* a-InGaO (In:Ga = 1:5), O atom (bonded to 3 Ga; 2.92 Å from the defect) at interstitial H (charge +1; as a hydroxyl; nearest metals Ga at 2.5 Å, Ga at 2.6 Å, In at 2.8 Å, Ga at 2.8 Å and Ga at 2.8 Å): DFT (r2SCAN) (remark: not checked against measurements; a learned potential made the glass; includes a lasting rearrangement of the glass; without the cell's charged background, about 0.2 eV higher per unit of positive charge; with the core hole its sign may differ) initial-state O 1s binding energy relative to the average for oxygen in the defect-free film 0.13 eV, O 1s binding energy shift without final-state effects, relative to the same atom in the absence of the defect -0.02 eV
* non-crystalline In–Ga–Zn oxide with [In]:[Ga]:[Zn] = 1:3:6, O atom (bonded to 2 In, 1 Ga and 1 Zn; 2.99 Å from the defect) at an O vacancy (charge 0; the missing O was bonded to 3 In and 1 Zn; nearest metals In at 2.0 Å, Zn at 2.4 Å, In at 2.5 Å, In at 2.5 Å and In at 3.0 Å): DFT (r2SCAN) (remark: not checked against measurements; a learned potential made the glass; it may ionize in a larger cell; with the core hole its sign may differ) initial-state O 1s binding energy relative to the average for oxygen in the defect-free film 0.12 eV, O 1s binding energy shift without final-state effects, relative to the same atom in the absence of the defect 0.16 eV
* amorphous In-Ga-Zn oxide (In:Ga:Zn = 1:1:4), O atom (bonded to 1 Ga and 2 Zn; 3.10 Å from the defect) at an O vacancy (charge 0; the missing O was bonded to 1 In, 1 Ga and 2 Zn; nearest metals Ga at 1.6 Å, Zn at 1.7 Å, In at 2.1 Å, Zn at 2.6 Å and Ga at 3.3 Å): DFT (r2SCAN) (remark: not checked against measurements; a learned potential made the glass; with the core hole its sign may differ) initial-state O 1s binding energy relative to the average for oxygen in the defect-free film -0.10 eV, O 1s binding energy shift without final-state effects, relative to the same atom in the absence of the defect -0.16 eV
* amorphous Ga-Zn oxide (Ga:Zn = 1:5), O atom (bonded to 1 Ga and 3 Zn; 3.04 Å from the defect) at interstitial H (charge -1; as a hydroxyl; nearest metals Ga at 2.2 Å, Ga at 2.5 Å, Zn at 2.6 Å, Zn at 2.6 Å and Zn at 2.9 Å): DFT (r2SCAN) (remark: not checked against measurements; a learned potential made the glass; it may ionize in a larger cell; metals trap two of the electrons, and in HSE06 such forms are almost never as stable as charge +1; without the cell's charged background, about 0.2 eV higher per unit of positive charge; with the core hole its sign may differ) initial-state O 1s binding energy relative to the average for oxygen in the defect-free film 0.61 eV, O 1s binding energy shift without final-state effects, relative to the same atom in the absence of the defect -0.03 eV
* amorphous In-Ga-Zn oxide (In:Ga:Zn = 1:3:2), O atom (bonded to 2 Ga and 1 Zn; 3.09 Å from the defect) at interstitial H (charge +1; as a hydroxyl; nearest metals Zn at 2.3 Å, In at 2.6 Å, Ga at 2.8 Å, Zn at 2.9 Å and Ga at 2.9 Å): DFT (r2SCAN) (remark: not checked against measurements; a learned potential made the glass; includes a lasting rearrangement of the glass; without the cell's charged background, about 0.2 eV higher per unit of positive charge; with the core hole its sign may differ) initial-state O 1s binding energy relative to the average for oxygen in the defect-free film -0.45 eV, O 1s binding energy shift without final-state effects, relative to the same atom in the absence of the defect -0.17 eV
* amorphous In-Ga-Zn oxide (In:Ga:Zn = 1:1:2), O atom (bonded to 1 Ga and 3 Zn; 3.60 Å from the defect) at interstitial H (charge -1; as a hydroxyl; nearest metals Zn at 2.4 Å, Zn at 2.5 Å, Zn at 2.5 Å, Ga at 2.5 Å and Zn at 2.9 Å): DFT (r2SCAN) (remark: not checked against measurements; a learned potential made the glass; it may ionize in a larger cell; metals trap two of the electrons, and in HSE06 such forms are almost never as stable as charge +1; without the cell's charged background, about 0.2 eV higher per unit of positive charge; with the core hole its sign may differ) initial-state O 1s binding energy relative to the average for oxygen in the defect-free film 0.34 eV, O 1s binding energy shift without final-state effects, relative to the same atom in the absence of the defect 0.05 eV
* a-InZnO (In:Zn = 1:1), O atom (bonded to 2 In and 2 Zn; 3.85 Å from the defect) at an O vacancy (charge +2; the missing O was bonded to 2 In and 2 Zn; nearest metals Zn at 2.4 Å, In at 2.5 Å, Zn at 2.7 Å, In at 2.8 Å and Zn at 2.9 Å): DFT (r2SCAN) (remark: not checked against measurements; a learned potential made the glass; without the cell's charged background, about 0.2 eV higher per unit of positive charge; with the core hole its sign may differ) initial-state O 1s binding energy relative to the average for oxygen in the defect-free film 0.03 eV, O 1s binding energy shift without final-state effects, relative to the same atom in the absence of the defect 0.30 eV
* non-crystalline In–Ga–Zn oxide with [In]:[Ga]:[Zn] = 2:1:3, O atom (bonded to 1 In and 2 Zn; to 1 In and 3 Zn without the defect; 2.70 Å from the defect) at interstitial H (charge -1; as H on metal; nearest metals Zn at 1.6 Å, Zn at 1.7 Å, Zn at 2.8 Å, Zn at 2.8 Å and Ga at 3.0 Å): DFT (r2SCAN) (remark: not checked against measurements; a learned potential made the glass; usually not the lowest form at this charge; without the cell's charged background, about 0.2 eV higher per unit of positive charge; with the core hole its sign may differ) initial-state O 1s binding energy relative to the average for oxygen in the defect-free film -0.26 eV, O 1s binding energy shift without final-state effects, relative to the same atom in the absence of the defect -0.11 eV
* a-InZnO (In:Zn = 5:1), O atom (bonded to 3 In and 1 Zn; 3.00 Å from the defect) (the higher in shift of 2 such) at an O vacancy (charge +2; the missing O was bonded to 1 In and 2 Zn; nearest metals In at 2.2 Å, Zn at 2.3 Å, Zn at 2.5 Å, In at 3.2 Å and In at 3.7 Å): DFT (r2SCAN) (remark: not checked against measurements; a learned potential made the glass; without the cell's charged background, about 0.2 eV higher per unit of positive charge; with the core hole its sign may differ) initial-state O 1s binding energy relative to the average for oxygen in the defect-free film 0.60 eV, O 1s binding energy shift without final-state effects, relative to the same atom in the absence of the defect 0.44 eV
* a-GaZnO (Ga:Zn = 2:1), O atom (bonded to 3 Ga; 2.86 Å from the defect) at interstitial H (charge -1; as a hydroxyl; nearest metals Ga at 2.5 Å, Zn at 2.5 Å, Ga at 2.5 Å, Ga at 2.7 Å and Ga at 2.8 Å): DFT (r2SCAN) (remark: not checked against measurements; a learned potential made the glass; metals trap two of the electrons; without the cell's charged background, about 0.2 eV higher per unit of positive charge; with the core hole its sign may differ) initial-state O 1s binding energy relative to the average for oxygen in the defect-free film -0.18 eV, O 1s binding energy shift without final-state effects, relative to the same atom in the absence of the defect -0.82 eV
* non-crystalline In–Ga–Zn oxide with [In]:[Ga]:[Zn] = 3:1:1, O atom (bonded to 4 In; 3.35 Å from the defect) at interstitial H (charge -1; as a hydroxyl; nearest metals Zn at 2.6 Å, In at 2.9 Å, In at 2.9 Å, Ga at 3.0 Å and In at 3.1 Å): DFT (r2SCAN) (remark: not checked against measurements; a learned potential made the glass; it may ionize in a larger cell; metals trap two of the electrons, and in HSE06 such forms are almost never as stable as charge +1; without the cell's charged background, about 0.2 eV higher per unit of positive charge; with the core hole its sign may differ) initial-state O 1s binding energy relative to the average for oxygen in the defect-free film -0.09 eV, O 1s binding energy shift without final-state effects, relative to the same atom in the absence of the defect -0.20 eV
* amorphous In-Ga oxide (In:Ga = 1:1), O atom (bonded to 1 In and 2 Ga; 1.79 Å from the defect) at an O vacancy with one H 2.4 Å away (charge -1; as H on metal; the missing O was bonded to 1 In and 2 Ga; the metals nearest to the vacant site are Ga at 1.3 Å, In at 1.9 Å, Ga at 2.2 Å, Ga at 3.6 Å and In at 3.6 Å): DFT (r2SCAN) (remark: not checked against measurements; a learned potential made the glass; metals trap two of the electrons, and in HSE06 such forms are almost never as stable as charge +1; without the cell's charged background, about 0.2 eV higher per unit of positive charge; with the core hole its sign may differ) initial-state O 1s binding energy relative to the average for oxygen in the defect-free film -0.07 eV, O 1s binding energy shift without final-state effects, relative to the same atom in the absence of the defect 0.35 eV
* non-crystalline In–Ga–Zn oxide with [In]:[Ga]:[Zn] = 5:1:6, O atom (bonded to 1 In and 3 Zn; 2.95 Å from the defect) at interstitial H (charge -1; as H on metal; nearest metals Zn at 1.7 Å, Zn at 1.8 Å, Zn at 2.9 Å, Zn at 2.9 Å and In at 3.1 Å): DFT (r2SCAN) (remark: not checked against measurements; a learned potential made the glass; usually not the lowest form at this charge; without the cell's charged background, about 0.2 eV higher per unit of positive charge; with the core hole its sign may differ) initial-state O 1s binding energy relative to the average for oxygen in the defect-free film -0.14 eV, O 1s binding energy shift without final-state effects, relative to the same atom in the absence of the defect -0.07 eV
* non-crystalline In–Ga–Zn oxide with [In]:[Ga]:[Zn] = 1:4:1, O atom (bonded to 1 In and 2 Ga; 2.76 Å from the defect) at an O vacancy (charge 0; the missing O was bonded to 1 In and 2 Ga; nearest metals Ga at 1.3 Å, In at 1.9 Å, Ga at 2.0 Å, Zn at 3.3 Å and Ga at 3.4 Å): DFT (r2SCAN) (remark: not checked against measurements; a learned potential made the glass; with the core hole its sign may differ) initial-state O 1s binding energy relative to the average for oxygen in the defect-free film 0.07 eV, O 1s binding energy shift without final-state effects, relative to the same atom in the absence of the defect -0.19 eV
* amorphous In-Ga-Zn oxide (In:Ga:Zn = 5:1:3), O atom (bonded to 4 In and 1 Zn; 3.08 Å from the defect) at an O vacancy holding one H (charge +1; as H on metal; the missing O was bonded to 2 In and 2 Zn; nearest metals In at 1.9 Å, Zn at 2.0 Å, Zn at 2.4 Å, In at 2.6 Å and Ga at 3.5 Å): DFT (r2SCAN) (remark: not checked against measurements; a learned potential made the glass; without the cell's charged background, about 0.2 eV higher per unit of positive charge; with the core hole its sign may differ) initial-state O 1s binding energy relative to the average for oxygen in the defect-free film 0.37 eV, O 1s binding energy shift without final-state effects, relative to the same atom in the absence of the defect 0.01 eV
* non-crystalline In–Ga–Zn oxide with [In]:[Ga]:[Zn] = 2:1:2, O atom (bonded to 3 In and 1 Ga; 3.33 Å from the defect) at an O vacancy with one H 2.1 Å away (charge -1; as H on metal; the missing O was bonded to 3 In and 1 Zn; the metals nearest to the vacant site are Zn at 1.7 Å, In at 1.7 Å, In at 2.1 Å, In at 2.6 Å and Zn at 3.6 Å): DFT (r2SCAN) (remark: not checked against measurements; a learned potential made the glass; it may ionize in a larger cell; metals trap two of the electrons, and in HSE06 such forms are almost never as stable as charge +1; without the cell's charged background, about 0.2 eV higher per unit of positive charge; with the core hole its sign may differ) initial-state O 1s binding energy relative to the average for oxygen in the defect-free film 0.28 eV, O 1s binding energy shift without final-state effects, relative to the same atom in the absence of the defect 0.14 eV
* amorphous Ga<sub>2</sub>O<sub>3</sub> (a-Ga<sub>2</sub>O<sub>3</sub>), O atom (bonded to 3 Ga; to 2 Ga without the defect; 3.02 Å from the defect) at interstitial H (charge +1; as a hydroxyl; nearest metals Ga at 2.4 Å, Ga at 2.5 Å, Ga at 2.8 Å, Ga at 3.0 Å and Ga at 3.1 Å): DFT (r2SCAN) (remark: not checked against measurements; a learned potential made the glass; includes a lasting rearrangement of the glass; without the cell's charged background, about 0.2 eV higher per unit of positive charge; with the core hole its sign may differ) initial-state O 1s binding energy relative to the average for oxygen in the defect-free film 0.58 eV, O 1s binding energy shift without final-state effects, relative to the same atom in the absence of the defect 0.94 eV
* amorphous In-Ga oxide (In:Ga = 2:1), O atom (neighbours In at 2.05 Å (which has 4 O), Ga at 2.16 Å (5 O), In at 2.19 Å (5 O), In at 2.53 Å (6 O)), defect-free, quenched sample 6: DFT (r2SCAN) (remark: not checked against measurements; a learned potential made the glass) initial-state O 1s binding energy relative to the average for oxygen in the defect-free film 0.25 eV
* a-InZnO (In:Zn = 1:3), O atom (bonded to 4 Zn; 3.08 Å from the defect) at interstitial H (charge +1; as a hydroxyl; nearest metals Zn at 2.4 Å, Zn at 2.5 Å, In at 2.6 Å, In at 2.9 Å and Zn at 2.9 Å): DFT (r2SCAN) (remark: not checked against measurements; a learned potential made the glass; includes a lasting rearrangement of the glass; without the cell's charged background, about 0.2 eV higher per unit of positive charge; with the core hole its sign may differ) initial-state O 1s binding energy relative to the average for oxygen in the defect-free film -0.02 eV, O 1s binding energy shift without final-state effects, relative to the same atom in the absence of the defect 0.09 eV
* non-crystalline In–Ga–Zn oxide with [In]:[Ga]:[Zn] = 2:3:1, O atom (neighbours Ga at 1.83 Å (which has 4 O), Ga at 1.85 Å (4 O), In at 2.27 Å (6 O); H at 2.21 Å; 2.22 Å from the defect) at interstitial H (charge -1; as H on metal; nearest metals Ga at 1.5 Å, Ga at 2.5 Å, Ga at 2.7 Å, In at 2.9 Å and In at 3.2 Å): DFT (r2SCAN) (remark: not checked against measurements; a learned potential made the glass; usually not the lowest form at this charge; without the cell's charged background, about 0.2 eV higher per unit of positive charge; with the core hole its sign may differ) initial-state O 1s binding energy relative to the average for oxygen in the defect-free film -0.13 eV, O 1s binding energy shift without final-state effects, relative to the same atom in the absence of the defect -0.33 eV
* non-crystalline In–Ga–Zn oxide with [In]:[Ga]:[Zn] = 1:2:1, O atom (bonded to 2 Ga and 1 Zn; 3.17 Å from the defect) at an O vacancy (charge 0; the missing O was bonded to 1 In and 2 Ga; nearest metals Ga at 1.6 Å, Ga at 1.6 Å, In at 2.9 Å, Ga at 3.1 Å and Zn at 3.1 Å): DFT (r2SCAN) (remark: not checked against measurements; a learned potential made the glass; with the core hole its sign may differ) initial-state O 1s binding energy relative to the average for oxygen in the defect-free film 0.36 eV, O 1s binding energy shift without final-state effects, relative to the same atom in the absence of the defect -0.12 eV
* non-crystalline In–Ga–Zn oxide with [In]:[Ga]:[Zn] = 3:2:1, O atom (bonded to 3 Ga; 2.99 Å from the defect) at an O vacancy holding one H (charge -1; as H on metal; the missing O was bonded to 2 In and 1 Ga; nearest metals Ga at 1.7 Å, In at 1.8 Å, In at 2.2 Å, Ga at 3.1 Å and Ga at 3.4 Å): DFT (r2SCAN) (remark: not checked against measurements; a learned potential made the glass; it may ionize in a larger cell; metals trap two of the electrons, and in HSE06 such forms are almost never as stable as charge +1; without the cell's charged background, about 0.2 eV higher per unit of positive charge; with the core hole its sign may differ) initial-state O 1s binding energy relative to the average for oxygen in the defect-free film 0.07 eV, O 1s binding energy shift without final-state effects, relative to the same atom in the absence of the defect -0.26 eV
* a-GaZnO (Ga:Zn = 5:1), O atom (bonded to 3 Ga and 1 Zn; 3.34 Å from the defect) at an O vacancy holding two H (charge 0; as two H on metals; the missing O was bonded to 3 Ga; nearest metals Ga at 1.7 Å, Ga at 1.9 Å, Ga at 2.1 Å, Zn at 2.9 Å and Ga at 3.0 Å): DFT (r2SCAN) (remark: not checked against measurements; a learned potential made the glass; with the core hole its sign may differ) initial-state O 1s binding energy relative to the average for oxygen in the defect-free film -0.04 eV, O 1s binding energy shift without final-state effects, relative to the same atom in the absence of the defect 0.12 eV
* amorphous In-Ga oxide (In:Ga = 1:2), O atom (bonded to 2 In and 1 Ga; 3.03 Å from the defect) at an O vacancy (charge 0; the missing O was bonded to 2 In and 1 Ga; nearest metals In at 1.6 Å, Ga at 1.8 Å, In at 2.7 Å, Ga at 3.0 Å and Ga at 3.3 Å): DFT (r2SCAN) (remark: not checked against measurements; a learned potential made the glass; with the core hole its sign may differ) initial-state O 1s binding energy relative to the average for oxygen in the defect-free film 0.24 eV, O 1s binding energy shift without final-state effects, relative to the same atom in the absence of the defect 0.28 eV
* amorphous InGaZnO4 of low density (4.75 g/cm³), O atom (bonded to 3 In and 1 Zn; 3.91 Å from the defect) at an O vacancy (charge +2; the missing O was bonded to 1 In, 1 Ga and 2 Zn; nearest metals Zn at 1.9 Å, Ga at 2.2 Å, In at 2.6 Å, Zn at 2.7 Å and Zn at 3.0 Å): DFT (r2SCAN) (remark: not checked against measurements; a learned potential made the glass; includes a lasting rearrangement of the glass; without the cell's charged background, about 0.2 eV higher per unit of positive charge; with the core hole its sign may differ) initial-state O 1s binding energy relative to the average for oxygen in the defect-free film 0.15 eV, O 1s binding energy shift without final-state effects, relative to the same atom in the absence of the defect 0.15 eV
* a-GaZnO (Ga:Zn = 1:2), O atom (bonded to 1 Ga and 2 Zn; 3.39 Å from the defect) at interstitial H (charge -1; as H on metal; nearest metals Zn at 1.7 Å, Zn at 1.8 Å, Zn at 1.9 Å, Zn at 2.6 Å and Zn at 3.3 Å): DFT (r2SCAN) (remark: not checked against measurements; a learned potential made the glass; usually not the lowest form at this charge; without the cell's charged background, about 0.2 eV higher per unit of positive charge; with the core hole its sign may differ) initial-state O 1s binding energy relative to the average for oxygen in the defect-free film -0.27 eV, O 1s binding energy shift without final-state effects, relative to the same atom in the absence of the defect -0.05 eV
* non-crystalline In–Ga–Zn oxide with [In]:[Ga]:[Zn] = 3:1:2, O atom (bonded to 2 In, 1 Ga and 1 Zn; 3.25 Å from the defect) at interstitial H (charge -1; as a hydroxyl; nearest metals Zn at 2.6 Å, In at 2.8 Å, Ga at 2.8 Å, In at 2.8 Å and Zn at 2.9 Å): DFT (r2SCAN) (remark: not checked against measurements; a learned potential made the glass; it may ionize in a larger cell; metals trap two of the electrons, and in HSE06 such forms are almost never as stable as charge +1; without the cell's charged background, about 0.2 eV higher per unit of positive charge; with the core hole its sign may differ) initial-state O 1s binding energy relative to the average for oxygen in the defect-free film -0.19 eV, O 1s binding energy shift without final-state effects, relative to the same atom in the absence of the defect 0.03 eV
* amorphous In<sub>2</sub>O<sub>3</sub> (a-In<sub>2</sub>O<sub>3</sub>), O atom (bonded to 3 In; to 4 In without the defect; 2.95 Å from the defect) at interstitial H (charge -1; as a hydroxyl; nearest metals In at 2.6 Å, In at 2.7 Å, In at 2.7 Å, In at 2.8 Å and In at 2.9 Å): DFT (r2SCAN) (remark: not checked against measurements; a learned potential made the glass; it may ionize in a larger cell; metals trap two of the electrons, and in HSE06 such forms are almost never as stable as charge +1; includes a lasting rearrangement of the glass; without the cell's charged background, about 0.2 eV higher per unit of positive charge; with the core hole its sign may differ) initial-state O 1s binding energy relative to the average for oxygen in the defect-free film -0.23 eV, O 1s binding energy shift without final-state effects, relative to the same atom in the absence of the defect 0.11 eV
* a-GaZnO (Ga:Zn = 1:1), O atom (bonded to 1 Ga and 2 Zn; 3.88 Å from the defect) at interstitial H (charge -1; as a hydroxyl; nearest metals Zn at 2.2 Å, Zn at 2.5 Å, Ga at 2.7 Å, Ga at 2.8 Å and Ga at 3.0 Å): DFT (r2SCAN) (remark: not checked against measurements; a learned potential made the glass; metals trap two of the electrons; without the cell's charged background, about 0.2 eV higher per unit of positive charge; with the core hole its sign may differ) initial-state O 1s binding energy relative to the average for oxygen in the defect-free film -0.08 eV, O 1s binding energy shift without final-state effects, relative to the same atom in the absence of the defect 0.07 eV
* a-InZnO (In:Zn = 1:5), O atom (bonded to 4 Zn; 2.23 Å from the defect) at an O vacancy holding one H (charge +1; as H on metal; the missing O was bonded to 4 Zn; nearest metals Zn at 1.9 Å, Zn at 2.0 Å, Zn at 2.1 Å, Zn at 3.1 Å and Zn at 3.1 Å): DFT (r2SCAN) (remark: not checked against measurements; a learned potential made the glass; without the cell's charged background, about 0.2 eV higher per unit of positive charge; with the core hole its sign may differ) initial-state O 1s binding energy relative to the average for oxygen in the defect-free film 0.06 eV, O 1s binding energy shift without final-state effects, relative to the same atom in the absence of the defect 0.17 eV
* amorphous In-Zn oxide (In:Zn = 2:1), O atom (bonded to 3 In and 1 Zn; 3.46 Å from the defect) at interstitial H (charge -1; as a hydroxyl; nearest metals Zn at 2.4 Å, In at 2.5 Å, Zn at 2.8 Å, Zn at 2.8 Å and Zn at 2.9 Å): DFT (r2SCAN) (remark: not checked against measurements; a learned potential made the glass; it may ionize in a larger cell; metals trap two of the electrons, and in HSE06 such forms are almost never as stable as charge +1; includes a lasting rearrangement of the glass; without the cell's charged background, about 0.2 eV higher per unit of positive charge; with the core hole its sign may differ) initial-state O 1s binding energy relative to the average for oxygen in the defect-free film -0.48 eV, O 1s binding energy shift without final-state effects, relative to the same atom in the absence of the defect -0.33 eV
* a-InGaO (In:Ga = 3:1), O atom (bonded to 4 In; 3.82 Å from the defect) at interstitial H (charge -1; as a hydroxyl; nearest metals In at 2.6 Å, In at 2.6 Å, In at 3.0 Å, In at 3.0 Å and Ga at 3.2 Å): DFT (r2SCAN) (remark: not checked against measurements; a learned potential made the glass; it may ionize in a larger cell; metals trap two of the electrons, and in HSE06 such forms are almost never as stable as charge +1; includes a lasting rearrangement of the glass; without the cell's charged background, about 0.2 eV higher per unit of positive charge; with the core hole its sign may differ) initial-state O 1s binding energy relative to the average for oxygen in the defect-free film 0.17 eV, O 1s binding energy shift without final-state effects, relative to the same atom in the absence of the defect 0.01 eV